{"formula": "rhombohedral lithium scandium telluride (LiScTe₂)", "sg": "R-3m, no. 166", "xc": "r2SCAN+rVV10", "enthalpy of formation [eV atom⁻¹]": -1.38}
{"formula": "RhGeAs", "sg": "Pmn21", "xc": "HSE06 hybrid DFT", "theoretical energy gap [eV]": 0.00}
{"formula": "stolzite (WPbO₄)", "case": "temperature: 300", "xc": "Boltzmann equation in r2SCAN", "r²SCAN-calculated mean κph at 300 K [W/m-K]": 1.53}
{"formula": "monoclinic Bi₂Si₂O₇", "sg": "C2/m, no. 12", "xc": "a calculation of effective masses (r2SCAN on HSE06's structure, without spin-orbit coupling)", "effective hole mass mh* along the direction of smallest mass [mₑ]": 0.70, "maximum eigenvalue of the hole effective-mass tensor [mₑ]": 2.07, "VB1–VB2 splitting at the VBM [eV]": 1.31, "smallest vertical gap to the next band up among states near the conduction band edge [eV]": 1.82, "closest approach in energy of the top valence band to the next lower band around the VBM [eV]": 1.02}
{"formula": "orthorhombic RhPd₂CdPb₂ intermetallic", "sg": "Cmmm, no. 65", "xc": "r2SCAN meta-GGA", "volume [Å3/atom]": 21.2}
{"formula": "cubic HfTiRe₂ intermetallic", "sg": "Fm-3m, no. 225", "xc": "r2SCAN meta-GGA", "volume [Å3/atom]": 16.2}
{"formula": "cubic technetium germanide (TcGe)", "sg": "Pm-3m, no. 221", "xc": "r2SCAN meta-GGA", "enthalpy of formation [eV atom⁻¹]": -0.02}
{"formula": "monoclinic potassium lithium copper nitride (KLi₂Cu₃N₂)", "sg": "C2, no. 5", "case": "temperature: 300", "xc": "Boltzmann equation in PET-MAD, on a structure that the potential relaxed and DFT didn't", "mean LTC at 300 K (phonon Boltzmann equation, machine-learned force field) [W/m-K]": 2.43, "largest eigenvalue of the κl tensor at 300 K (MLIP + BTE) [W/m-K]": 2.66, "phonon thermal conductivity κph in the direction where it is lowest, from the Boltzmann equation with an ML potential at 300 K [W/m-K]": 2.03, "κL,max/κL,min at 300 K (MLIP, BTE)": 1.31, "directionally averaged lattice thermal conductivity κL of the isotopically pure crystal at 300 K from the phonon BTE with an ML potential [W/m-K]": 2.46, "average phonon linewidth-to-frequency ratio at 300 K from the Boltzmann transport equation with a machine-learned interatomic potential [%]": 2.8}
{"formula": "tetragonal zirconium molybdenum antimonide (Zr₅MoSb₂)", "sg": "I4/mcm, no. 140", "xc": "DFT (PBEsol)", "degree of current spin polarization (negative when minority-spin dominated) [%]": 0.0, "ωp,max/ωp,mid": 1.6}
{"formula": "LiMg", "sg": "Fd-3m", "xc": "r2SCAN meta-GGA", "K0 [GPa]": 26}
{"formula": "Tb2Mg3Si3O12", "sg": "I41/acd", "xc": "r2SCAN, of the electrons alone, at long wavelengths", "refractive index n": 1.786, "n_max − n_min": 0.021}
{"formula": "tetragonal VMoFe intermetallic", "sg": "I4mm, no. 107", "xc": "r2SCAN meta-GGA", "D_calc [g cm⁻³]": 8.21, "formation energy ΔEcp relative to the most competing phases [meV/atom]": 196, "atomisation energy per atom [eV atom⁻¹]": 4.92, "electronic density of states at the Fermi level N(EF) [per eV per atom]": 0.65}
{"formula": "L12 Pt₃Pd", "xc": "r2SCAN+rVV10", "enthalpy of formation [eV atom⁻¹]": -0.03}
{"formula": "monoclinic Sc₅MgCoRu intermetallic", "sg": "Cm, no. 8", "xc": "r2SCAN meta-GGA", "D_calc [g cm⁻³]": 4.22, "formation energy ΔEcp relative to the most competing phases [meV/atom]": 125, "atomisation energy per atom [eV atom⁻¹]": 4.29, "electronic density of states at the Fermi level N(EF) [per eV per atom]": 0.77}
{"formula": "rhombohedral LuAlB₂O₆", "sg": "R-3, no. 148", "xc": "PBE0", "enthalpy of formation [eV atom⁻¹]": -3.03}
{"formula": "PrPdSb", "sg": "P63mc", "xc": "r2SCAN meta-GGA", "K0 [GPa]": 85}
{"formula": "tetragonal Mg₂Ru₂Al intermetallic", "sg": "I4/mmm, no. 139", "xc": "r2SCAN, from the optical spectrum", "Drude plasma frequency [eV]": 4.68}
{"formula": "orthorhombic CuLiGeS₃", "sg": "Cmc2₁, no. 36", "xc": "r2SCAN meta-GGA", "enthalpy of formation [eV atom⁻¹]": -0.70}
{"formula": "orthorhombic PbHgS₄C₄N₄", "sg": "I222, no. 23", "xc": "r2SCAN meta-GGA", "D_calc [g cm⁻³]": 3.59, "formation energy ΔEcp relative to the most competing phases [meV/atom]": 333, "atomisation energy per atom [eV atom⁻¹]": 4.42}
{"formula": "tetragonal lanthanum osmium germanide (LaOs₂Ge₂)", "sg": "I4/mmm, no. 139", "xc": "isotropic Eliashberg theory in PBEsol", "Tc (isotropic Migdal–Eliashberg) [K]": 0.0}
{"formula": "cubic GaBa₂SbO₆", "sg": "Fm-3m, no. 225", "xc": "r2SCAN meta-GGA", "conduction-band effective mass [mₑ]": 0.19}
{"formula": "rhombohedral calcium magnesium palladium hydride (CaMgPd₂H₆)", "sg": "R32, no. 155", "xc": "DFT (PBEsol)", "volume [Å3/atom]": 9.4}
{"formula": "monoclinic scandium tin sulfide (Sc₂Sn₃S₇)", "sg": "C2/m, no. 12", "xc": "r2SCAN+rVV10", "conduction-band effective mass [mₑ]": 0.47}
{"formula": "hexagonal terbium palladium phosphide (TbPdP)", "sg": "P6₃/mmc, no. 194", "xc": "PBEsol, at 300 K with vibrations", "PBEsol volume at 300 K including vibrational effects [Å3/atom]": 18.52}